compound, space group, method, transverse speed of sound in a polycrystal [km/s], elastic Debye temperature [K]
Cs4AgAu3O4, Fmm2, r2SCAN+rVV10, 1.257, 141.6